crystal, space group, case, theory, remark, result
NiSi₂, Fm-3m, Si-on-Ni antisite defect (Si(Ni)), PBEsol + dilute-defect thermodynamics, not checked against measurements; which defect holds an off-stoichiometry is unsure, "effective defect formation energy E_f,eff from the local Arrhenius slope of concentration at 300 °C, stoichiometric compound 1.12 eV; effective defect formation energy E_f,eff from the local Arrhenius slope of concentration at 300 °C, off-stoichiometric with 0.2 at.% excess Ni 2.01 eV; effective defect formation energy E_f,eff from the local Arrhenius slope of concentration at 300 °C, off-stoichiometric with 0.2 at.% excess Si -0.14 eV"
Al₃Zr, I4/mmm, "Al vacancy defect (Vac(Al)), ZrAl3 prototype, Wyckoff site with 4 equivalent positions per conventional cell, site symmetry -4m2", PBEsol + dilute-defect thermodynamics, the same calculation in r2SCAN missed its lab check on diffusion in compounds, "effective defect formation energy E_f,eff from the local Arrhenius slope of concentration at 300 °C, stoichiometric compound 2.09 eV; effective defect formation energy E_f,eff from the local Arrhenius slope of concentration at 300 °C, off-stoichiometric with 0.2 at.% excess Al 2.57 eV; effective defect formation energy E_f,eff from the local Arrhenius slope of concentration at 300 °C, off-stoichiometric with 0.2 at.% excess Zr 1.70 eV"
ZrAl, Cmcm, Al vacancy defect (Vac(Al)), RPBE + dilute-defect thermodynamics, the same calculation in r2SCAN missed its lab check on diffusion in compounds, "effective defect formation energy E_f,eff from the local Arrhenius slope of concentration at 300 °C, stoichiometric compound 1.99 eV; effective defect formation energy E_f,eff from the local Arrhenius slope of concentration at 300 °C, off-stoichiometric with 0.2 at.% excess Al 2.60 eV; effective defect formation energy E_f,eff from the local Arrhenius slope of concentration at 300 °C, off-stoichiometric with 0.2 at.% excess Zr 1.39 eV"
Os₂Al₃, I4/mmm, "Al vacancy defect (Vac(Al)), Wyckoff site with 4 equivalent positions per conventional cell, point symmetry 4mm", r2SCAN + dilute-defect thermodynamics, this method missed its lab check on diffusion in compounds; uses lower magnetic states in which it wasn't relaxed, "effective defect formation energy E_f,eff from the local Arrhenius slope of concentration at 300 °C, stoichiometric compound 2.53 eV; effective defect formation energy E_f,eff from the local Arrhenius slope of concentration at 300 °C, off-stoichiometric with 0.2 at.% excess Al 3.07 eV; effective defect formation energy E_f,eff from the local Arrhenius slope of concentration at 300 °C, off-stoichiometric with 0.2 at.% excess Os 2.00 eV"
Al₂Ti, Cmmm, "Al self-interstitial (Alᵢ), Al-Al dumbbell on Al site, roughly along ⟨100⟩, a < b setting", PBEsol + dilute-defect thermodynamics, not checked against measurements, "effective defect formation energy E_f,eff from the local Arrhenius slope of concentration at 300 °C, stoichiometric compound 3.91 eV; effective defect formation energy E_f,eff from the local Arrhenius slope of concentration at 300 °C, off-stoichiometric with 0.2 at.% excess Al 3.54 eV; effective defect formation energy E_f,eff from the local Arrhenius slope of concentration at 300 °C, off-stoichiometric with 0.2 at.% excess Ti 4.28 eV"
Pd₂Si, P-62m, "Pd vacancy defect (Vac(Pd)), Wyckoff multiplicity 3, site symmetry m2m, lowest such form found", PBEsol + dilute-defect thermodynamics, "the same calculation in r2SCAN missed its lab check on diffusion in compounds; the crystal distorts easily, so it may depend on the cell", "effective defect formation energy E_f,eff from the local Arrhenius slope of concentration at 300 °C, stoichiometric compound 1.11 eV; effective defect formation energy E_f,eff from the local Arrhenius slope of concentration at 300 °C, off-stoichiometric with 0.2 at.% excess Pd 1.70 eV; effective defect formation energy E_f,eff from the local Arrhenius slope of concentration at 300 °C, off-stoichiometric with 0.2 at.% excess Si 0.71 eV"
CoSi₂, Fm-3m, "Co self-interstitial (Coᵢ), interstitial void site, not a split interstitial, lowest-energy configuration found", RPBE + dilute-defect thermodynamics, not checked against measurements, "effective defect formation energy E_f,eff from the local Arrhenius slope of concentration at 300 °C, stoichiometric compound 0.61 eV; effective defect formation energy E_f,eff from the local Arrhenius slope of concentration at 300 °C, off-stoichiometric with 0.2 at.% excess Co 0.00 eV; effective defect formation energy E_f,eff from the local Arrhenius slope of concentration at 300 °C, off-stoichiometric with 0.2 at.% excess Si 0.97 eV"
Al₃Ta, I4/mmm, "Ta self-interstitial (Taᵢ), Ta–Al split dumbbell centred on an Al site, aligned close to ⟨001⟩, Al3Ti-type (D0_22) structure", RPBE + dilute-defect thermodynamics, not checked against measurements, "effective defect formation energy E_f,eff from the local Arrhenius slope of concentration at 300 °C, stoichiometric compound 6.42 eV; effective defect formation energy E_f,eff from the local Arrhenius slope of concentration at 300 °C, off-stoichiometric with 0.2 at.% excess Al 7.58 eV; effective defect formation energy E_f,eff from the local Arrhenius slope of concentration at 300 °C, off-stoichiometric with 0.2 at.% excess Ta 5.55 eV"
PdAl, P2₁3, Al-on-Pd antisite defect (Al(Pd)), RPBE + dilute-defect thermodynamics, not checked against measurements, "effective defect formation energy E_f,eff from the local Arrhenius slope of concentration at 300 °C, stoichiometric compound 1.43 eV; effective defect formation energy E_f,eff from the local Arrhenius slope of concentration at 300 °C, off-stoichiometric with 0.2 at.% excess Al 0.00 eV; effective defect formation energy E_f,eff from the local Arrhenius slope of concentration at 300 °C, off-stoichiometric with 0.2 at.% excess Pd 2.87 eV"